Simulation summary

[HSE06] ordered Hf₀.₇₅Zr₀.₂₅O₂ (I4̄2m), Al_Zr defect: transition level ε(+/-) measured from the VBM = 1.55 eV, transition level ε(+/-) measured down from the CBM = 4.63 eV
[HSE06] 4H-SiC (P63mc), Cl on C's site next to a vacancy of C (remark: Cl_C–v_C(+5) may not be converged; Cl_C–v_C(+4) may not be converged): transition level ε(5+/4+) measured from the VBM = 0.02 eV, transition level ε(5+/4+) measured down from the CBM = 3.12 eV